- GdSc(BO$_3$)$_2$ (R$\bar{3}$, No. 148): HSE06 calculated E$_g$^dir 6.43 eV
- InTi$_5$Se$_2$S$_6$ (C2/m, No. 12): HSE06 calculated E$_g$^dir 0.68 eV
- InGaO$_3$ (R$\bar{3}$, No. 148): HSE06 calculated E$_g$^dir 3.58 eV, calculated band gap with SOC 3.42 eV [lab value: InGaO3 (β-Ga2O3 type, C2/m): band gap = 3.3 eV (approximate)]
- manganese hexafluorosilicate (R$\bar{3}$, No. 148): HSE06 calculated E$_g$^dir 6.92 eV
- vacancy-ordered double perovskite cesium titanium(IV) bromide: HSE06 calculated E$_g$^dir 2.74 eV, calculated band gap with SOC 2.62 eV [lab value: band gap = 1.78 eV (indirect)]
- KBiCuBr$_5$ (C2/c, No. 15): r2SCAN+rVV10 calculated E$_g$^dir 1.66 eV, calculated band gap with SOC 0.93 eV
- C$_{18}$H$_{15}$Cl$_3$O$_2$ (P$\bar{1}$, No. 2): HSE06 calculated E$_g$^dir 3.17 eV, calculated band gap with SOC 3.17 eV
- CaZnO$_2$ (Pnma, No. 62): GW (G0W0@r2SCAN) calculated E$_g$^dir 4.37 eV, Z(VBM) 0.77, renormalisation factor Z at the conduction-band minimum 0.83, calculated band gap with SOC 4.30 eV, calculated direct band gap with SOC 4.37 eV
- Zn$_3$BeO$_4$ (Pmn2$_1$, No. 31): GW (G0W0@r2SCAN) calculated E$_g$^dir 4.14 eV, Z(VBM) 0.78, renormalisation factor Z at the conduction-band minimum 0.83, calculated band gap with SOC 4.13 eV, calculated direct band gap with SOC 4.13 eV
- Na$_3$Tl$_3$SnCl$_8$ (R$\bar{3}$m, No. 166): HSE06 calculated E$_g$^dir 3.60 eV, calculated band gap with SOC 3.01 eV, calculated direct band gap with SOC 3.46 eV
- Ca$_3$Th$_2$ZrP$_6$ (C2/m, No. 12): HSE06 calculated E$_g$^dir 1.08 eV, calculated band gap with SOC 0.39 eV, calculated direct band gap with SOC 0.97 eV
- Ag$_3$Cl$_2$F (Cmc2$_1$, No. 36): HSE06 calculated E$_g$^dir 2.24 eV, calculated band gap with SOC 1.99 eV
- Cs$_3$Tm$_3$PuS$_8$ (R$\bar{3}$m, No. 166): r2SCAN+rVV10 (remark: 4f levels left out) calculated E$_g$^dir 0.95 eV, calculated band gap with SOC 0.98 eV
- Rb$_2$YBiTe$_4$ (P2/m, No. 10): HSE06 calculated E$_g$^dir 2.25 eV, calculated band gap with SOC 1.49 eV, calculated direct band gap with SOC 1.51 eV
- Cs3RbOs2O8 (P-3m1): r2SCAN calculated E$_g$^dir 1.35 eV, calculated band gap with SOC 1.20 eV
- nickel cobalt cyclotetraphosphate (C2/c, No. 15): HSE06 calculated E$_g$^dir 5.05 eV
- Na3Ca2PaSe6 (C2/m): HSE06 calculated E$_g$^dir 3.02 eV, calculated band gap with SOC 2.84 eV, calculated direct band gap with SOC 2.87 eV
- C$_{16}$H$_{13}$NO$_4$S (P$\bar{1}$, No. 2): HSE06 calculated E$_g$^dir 3.56 eV, calculated band gap with SOC 3.44 eV
- Ba$_2$FeF$_6$ (Cmce, No. 64): HSE06 calculated E$_g$^dir 4.58 eV
- sodium manganese trichloride (R$\bar{3}$, No. 148): HSE06 calculated E$_g$^dir 5.40 eV
- Fr$_2$SeBr$_4$Cl$_2$ (I4/mmm, No. 139): HSE06 calculated E$_g$^dir 2.96 eV, calculated band gap with SOC 2.56 eV, calculated direct band gap with SOC 2.84 eV
- FeSiP$_6$ (C2/m, No. 12): HSE06 calculated E$_g$^dir 0.56 eV, calculated band gap with SOC 0.21 eV, calculated direct band gap with SOC 0.56 eV
- Ba$_2$LaFe$_3$O$_9$ (P$\bar{3}$m1, No. 164): r2SCAN+U calculated E$_g$^dir 0.23 eV
- CsTmP4O12·6H2O (C2/c): HSE06 (remark: 4f levels left out) calculated E$_g$^dir 7.50 eV
- trigonal LiSrCeCl6 (P-31c): HSE06 calculated E$_g$^dir 4.83 eV
- pentalithium gallate (Pmmn, No. 59): HSE06 calculated E$_g$^dir 5.77 eV, calculated band gap with SOC 5.77 eV
- TaSbF$_{10}$ (P$\bar{1}$, No. 2): r2SCAN+rVV10 calculated E$_g$^dir 5.92 eV, calculated band gap with SOC 5.92 eV
- Sm$_3$Tb$_5$N$_8$ (R$\bar{3}$m, No. 166): HSE06 (remark: 4f levels left out) calculated E$_g$^dir 0.72 eV
- potassium tetrasulfide (I$\bar{4}$2d, No. 122): HSE06 calculated E$_g$^dir 3.15 eV, calculated band gap with SOC 3.11 eV
- Tl3Pm2AcTe6 (C2/m): HSE06 (remark: 4f levels left out) calculated E$_g$^dir 2.02 eV, calculated band gap with SOC 1.08 eV, calculated direct band gap with SOC 1.83 eV
- PaI$_4$Cl (I4/m, No. 87): r2SCAN+rVV10 calculated E$_g$^dir 1.45 eV, calculated band gap with SOC 1.16 eV
- SrMgAsF (P4/nmm, No. 129): HSE06 calculated E$_g$^dir 2.16 eV, calculated band gap with SOC 2.08 eV